compound  functional  remark  thermochemical threshold energy at 0 K [eV]
gas-phase dissociative electron attachment e⁻ + Ge(OMe)4 → Ge(OMe)3⁻ + OCH3  r2SCAN-D4//ωB97X-D3(BJ)  not checked against measurements  1.11
dissociative electron ionisation of an isolated IrBr(CO)3 molecule giving neutral Ir(CO)3, Br⁺ and 2 outgoing electrons  B2GP-PLYP-D3(BJ)//ωB97X-D3(BJ)  not checked against measurements  15.21
the gas-phase dissociative ionization e⁻ + MoO2Cl(NH2) → MoO2Cl⁺ + NH2 + 2 e⁻  CCSD(T)//ωB97X-D3(BJ)  not checked against measurements; some of this molecule's thresholds have a large triples correction  13.21
gas-phase ion-pair formation e⁻ + GeMe(OH) → GeMe⁺ + OH⁻ + e⁻  CCSD(T)//ωB97X-D3(BJ)  not checked against measurements  9.67
gas-phase dissociative ionization e⁻ + MnMe(CO)4 → Mn(CO)4 + CH3⁺ + 2 e⁻  B2GP-PLYP-D3(BJ)//ωB97X-D3(BJ)  not checked against measurements; a ground state's spin is unsure; spin-contaminated  12.32
the gas-phase dissociative electron attachment e⁻ + SrF2 → SrF⁻ + F  CCSD(T)//ωB97X-D3(BJ)  not checked against measurements  4.88
dissociative electron ionisation of an isolated SiClI molecule giving neutral SiCl, I⁺ and 2 outgoing electrons  CCSD(T)//ωB97X-D3(BJ)  not checked against measurements  13.12
gas-phase DEA pathway of RhH(CO)3 with RhH(CO)2⁻ as the ionic fragment and CO as the neutral fragment  PBE0-D3(BJ)//ωB97X-D3(BJ)  not checked against measurements  0.33